First-principles data

PBE0 predicts that α-rhodium(III) oxide has a static k value of 11.
r2SCAN predicts that Ba2NbS4 (space group I4/mmm) has a net spin moment of 0.0 μ_B/atom.
r2SCAN gives Co1 Hf1 Si1 (space group Pnma) a bulk elastic modulus of 181 GPa.
r2SCAN gives Zr4RuPd (space group P4/mmm) a cell volume per atom of 20 Å³ per atom.
Boltzmann equation in r²SCAN+rVV10 gives zinc blende indium arsenide (space group F-43m) an off-diagonal share of the lattice thermal conductivity at 300 K from r2SCAN Boltzmann transport of 0.84 %, a r2SCAN Boltzmann-transport lattice thermal conductivity anisotropy (highest/lowest direction) at 300 K of 1.00, a lattice thermal conductivity along the least conductive direction at 300 K (BTE, r2SCAN) of 26.83 W m⁻¹ K⁻¹, a r2SCAN BTE mode-averaged phonon linewidth normalized by frequency at 300 K of 0.96 %, a lattice thermal conductivity (κ$_{xx}$ + κ$_{yy}$ + κ$_{zz}$)/3 at 300 K (r2SCAN, BTE) of 26.83 W m⁻¹ K⁻¹ and a direction-averaged lattice thermal conductivity κ$_L$ for 20 nm grains at 300 K from dispersion-corrected r2SCAN of 3.47 W m⁻¹ K⁻¹. When it is measured, the thermal conductivity is 0.26 W/(cm K) (300 K).
r2SCAN gives Mg2Mn3AlS8 (space group C2/m) a density of 3.07 g/cm^3, a decomposition energy (negative if stable) of 53 meV/atom, an atomization energy per atom of 4.03 eV per atom and an electronic DOS g(E$_F$) of 0.20 per eV per atom.
r2SCAN predicts that Ge2 La1 Pt2 (space group P2$_1$/c) has a bulk elastic modulus of 136 GPa.
r²SCAN+U gives FeO (iron(II) oxide) (space group Immm) (remark: with a line 90% as strong at 317 cm⁻¹) a frequency of the most intense IR-active mode of 345 1/cm.
r2SCAN gives Ag1 Nb1 Zr1 (space group P4/nmm) a bulk elastic modulus of 130 GPa.
r2SCAN predicts that half-Heusler TaCoSn (110) (space group F-43m) (spin polarization neglected) has a surface formation energy of 2.4 J m⁻².
r²SCAN+rVV10 gives dimorphite (tetraarsenic trisulfide) a ΔH$_f$ of -0.1 eV per atom.
r2SCAN predicts that Ti1 W7 (space group P4/mmm) has a net spin moment of 0.0 μ_B/atom.
r2SCAN predicts that the (001) surface of BaRhIn3Sn (space group Pmma) has a surface formation energy of 0.5 J m⁻².
HSE06 gives CaCdSeS (space group P3m1) a theoretical E$_g$ of 1.7 eV.
r2SCAN gives Al6 Pd5 (space group Immm) a phonon-limited resistivity at 300 K along the most conductive direction (r2SCAN) of 12.01 micro-ohm cm.
r2SCAN predicts that Ag3Al (space group P63/mmc) has a majority-minus-minority spin polarisation of the current of 0.00 %, a lowest Drude plasma frequency in any crystal direction of 7.49 eV, a largest plasma energy ħω_p along any direction of 8.78 eV, a resistivity–mean free path product of 9.5 10⁻¹⁶ Ω m², a best-axis resistivity scaling figure of merit ρ$_0$ × λ of 8.1 10⁻¹⁶ Ω m² and a highest ρλ among the transport axes of 10.4 10⁻¹⁶ Ω m².